[DFT-r2SCAN] Cu8Sb, (110) surface slab, ~11 Å thick, outermost Cu replaced by Mn: workfunction = 4.37 eV